Simulation summary

Within HSE06, LiCdSb (space group F-43m) is found to have a theoretical energy band gap of 1.05 eV. Within r2SCAN, monoclinic KHg2F5 (space group P21/c) is found to have a theoretical energy band gap of 2.02 eV. Within TASK, BaTa2O6 (space group Fm-3m) is found to have a theoretical energy band gap of 3.12 eV. Experimentally, BaTa2O6 (orthorhombic) has a band gap of 4.1 eV. trigonal Rb3ReO5 (space group P3121) was studied in r2SCAN0, where its theoretical energy band gap equals 5.44 eV. Within HSE06, monoclinic BaS8 (space group P2/c) is found to have a theoretical energy band gap of 2.90 eV. orthorhombic Sr2CaAlO4F (space group Fmmm) was studied in HSE06, where its theoretical energy band gap equals 6.10 eV. triclinic Ta5Nb3O12 (space group P1) was studied in HSE06, where its theoretical energy band gap equals 0.98 eV. monoclinic Na2BiSbS4 (space group P21/m) was studied in G0W0 with spin-orbit coupling, where its theoretical energy band gap equals 1.78 eV. rhombohedral LiNbMoO6 (space group R3) was studied in r2SCANh, where its theoretical energy band gap equals 4.52 eV. monoclinic TaO(AsO4) (space group Cc) was studied in r2SCAN, where its theoretical energy band gap equals 4.26 eV. Within HSE06, CaAl2O4 (space group P21/m) is found to have a theoretical energy band gap of 6.89 eV. Within r2SCAN, orthorhombic LuNi2Cu2Al (space group Cmmm) is found to have a theoretical energy band gap of 0.00 eV. Within HSE06, orthorhombic LiB6C (space group Amm2) is found to have a theoretical energy band gap of 2.05 eV. Within HSE06, monoclinic Ba6V4SeS15 (space group Cc) is found to have a theoretical energy band gap of 2.46 eV. monoclinic Sr2Dy2CuAuTe3Se3 (space group P21/m) was studied in HSE06 (remark: 4f levels left out), where its theoretical energy band gap equals 1.22 eV. TlBa2Sr2V3O12 (space group R-3m) was studied in HSE06, where its theoretical energy band gap equals 4.71 eV.